Calculated properties

reaction Ir(C2H4)2(acac)* → Ir(C2H4)2* + acac* on Ir(111) precovered with 6.2 CH3 per nm², 1.61 nm² cell, acac: acetylacetonate by rev-vdW-DF2 -> Ir-O bond length in the transition state (breaking bond) 2.90 Å, rigid-slab imaginary frequency at the first-order saddle point, given as a positive number 36 cm^-1, net adsorbate charge at the transition state from Bader analysis -0.28 e, change in forward activation energy on including zero-point energy -0.05 eV